We ran DFT-PBEsol on the (001) surface of BaPt4B4 in I4/m (7.0 Å film) (remark: doubtful: this method may have relaxed the cell to another structure than the given one) and found that its density of states within about 0.2 eV of the Fermi level is 0.364 states/eV per atom.
We ran hybrid DFT (HSE06) on a (101)-oriented Ru2CoAl3 surface in P4/mmm, #123 (t_film = 8.4 Å) (remark: doubtful: the cells may be in different spin or electronic states, so their differences needn't come from the stated change) and found that its density of states within about 0.2 eV of the Fermi level is 0.229 states/eV per atom.
When PdGeBi in C2/m, #12 is calculated with DFT (r2SCAN), the density of states within about 0.2 eV of the Fermi level is 0.341 states/eV per atom.
We ran BLYP on the (10-10) surface of MgIrGe in P-62m (22.8 Å film) and found that its density of states within about 0.2 eV of the Fermi level is 0.421 states/eV per atom.
We ran DFT-PBEsol on Co2NiSi3 in P-3m1, #164 and found that its density of states within about 0.2 eV of the Fermi level is 0.457 states/eV per atom.
When a (100)-oriented Sc2HfGe2 surface in P4/mbm, #127 (t_film = 7.1 Å) is calculated with r2SCAN+SOC, the density of states within about 0.2 eV of the Fermi level is 1.343 states/eV per atom.
When a (010)-oriented PtSeTe surface in P21/m, #11 (t_film = 9.8 Å) is calculated with DFT-PBEsol (remark: doubtful), the density of states within about 0.2 eV of the Fermi level is 0.391 states/eV per atom.
When Rb in I4/mmm, #139 is calculated with DFT (r2SCAN), the density of states within about 0.2 eV of the Fermi level is 0.827 states/eV per atom and the mean Fermi velocity is 8.179 10⁵ m/s.